Simulation summary

[M06-SX] Cd3 S2 Se2 Zn1 (Cm) (remark: doubtful: it includes the strain energy of another functional's geometry): mixing enthalpy with respect to Cm Cd₂SSe and Cm Zn₂SSe = 14.98 meV per atom